Q: What does r2SCAN+rVV10 give for SiHCl3/Rh(111), clean surface (1.01 intact molecules per nm²) (remark: at best metastable, as a reacted form is lower in r2SCAN+rVV10)?
A: The shortest interfacial Cl-Rh bond, adsorbate Cl to substrate Rh is 2.77 Å, the largest Si-Cl bond length change, adsorbed minus free molecule is 0.010 Å and the largest Si-H bond length change, adsorbed minus free molecule is 0.001 Å.